Simulation summary

Task: estimate the r2SCAN result for the Hf3Zr3Cu2Au(110) surface in I4mm, no. 107.
Answer: work function φ 3.86 eV

Task: estimate the anisotropic Eliashberg theory in r2SCAN result for Sc4CON2 in R-3m (spin-orbit: if heavy).
Answer: r2SCAN superconducting critical temperature from the anisotropic Eliashberg equations with any spin–orbit coupling (SOC) correction applied 1.1 K

Task: estimate the r2SCAN+D4 result for Ge2SeS in P21/m.
Answer: V/N 22.6 A^3/atom

Task: estimate the r2SCAN result for Be5O2N2 in P63/mmc.
Answer: computed band gap 5.47 eV

Q: What does phonons at Γ and the response to a field (r2SCAN+rVV10) give for ordered SnTe0.2S0.8 in Cmc21, no. 36 (temperature: 600, bands: hse06, carriers: holes, doping: 19)?
A: The static dielectric constant εs (AMSET input) is 28.9 and the effective energy of the polar optical phonons is 27 meV.

Task: estimate the Boltzmann equation in r2SCAN+U result for Pt2TiO6 in P42/mnm (temperature: 300).
Answer: average κ_lat (r2SCAN+U, 300 K) 29.9 W m-1 K-1, r2SCAN+U BTE phonon thermal conductivity κph in the direction of poorest heat conduction at 300 K 26.62 W m-1 K-1, r2SCAN+U Boltzmann-transport phonon thermal conductivity anisotropy factor (highest/lowest direction) at T = 300 K 1.37, average phonon linewidth-to-frequency ratio at 300 K from the Boltzmann transport equation with r2SCAN+U 0.78 % and proportion of κ_lat due to intermode phonon tunnelling at 300 K (Boltzmann transport, r²SCAN+U) 1.18 %

Q: What does Meep, on r2SCAN with the gap of HSE06 give for TaOsSb in F-43m, no. 216 (gap: HSE06, wavelength: 248, period: 100, width: 30, height: 150)?
A: The extinction ratio of the wire-grid polariser at a wavelength of 248 nm is 40.7 dB and the pass-axis transmittance of the wire grid at 248 nm is 39 %.

Task: estimate the r2SCAN+rVV10 result for BeAl2Te4 in Amm2, no. 38.
Answer: compression modulus 36 GPa